Calculated properties

CaHfO (P3m1, no. 156)
functional: r2SCAN
density ρ: 7.76 g/cm³
energy relative to competing phases: 35 meV/atom
cohesive energy (E_coh): 5.87 eV/atom
DOS(EF): 0.22 per eV per atom

Ti7B3 (P63mc, no. 186)
functional: r2SCAN
density ρ: 4.56 g/cm³
energy relative to competing phases: 106 meV/atom
cohesive energy (E_coh): 5.57 eV/atom
DOS(EF): 0.45 per eV per atom